DFT results

r2SCAN+rVV10 predicts that defect chalcopyrite Ga2HgTe4 (at 600 K) has a lattice thermal conductivity along the a axis within a single 100 nm grain of 0.62 W m-1 K-1, a lattice contribution to the thermal conductivity along b within one grain of size 100 nm of 0.62 W m-1 K-1 and a grain-interior phonon thermal conductivity parallel to c at 100 nm grain size of 0.60 W m-1 K-1. r2SCAN predicts that As4BeSi2Zn [I-4, tetragonal] (remark: without LO-TO splitting) has a top zone-centre optical mode of 509 cm-1. r2SCAN predicts that MgS2Zn [Cm, monoclinic] has a mean energy of the longitudinal polar phonons of 46 meV. r2SCAN+SOC predicts that mobile electrons in Cd3HgTe4 [I-42m, tetragonal] (remark: The undoped crystal's own electrons and holes change the coefficient by 10 μV/K or more up to 10¹⁸ per cm³ at 900 K, and the second set's often at heavier doping and lower temperature too. Those values hang on the gap, and on giving electrons and holes the same relaxation time. r2SCAN usually makes a gap too narrow. HSE06 gives these bands a gap of 0.87 eV) has a thermopower S with 1e+18 carriers/cm³ at 600 K of -239 μV K⁻¹ and a thermopower S with 1e+19 carriers/cm³ at 600 K of -96 μV K⁻¹.